formula; functional; remark; valence offset (film less substrate) [eV]; conduction offset (film less substrate) [eV]
Fm-3m HoN(100) on R-3 BaSnF6(11-20); r2SCAN+rVV10 with HSE06 band edges; 4f levels left out; 6.31; -0.616
PbSb2O6(11-20)/CuGaS2(103); r2SCAN+rVV10 with HSE06 band edges; -; -2.02; -0.994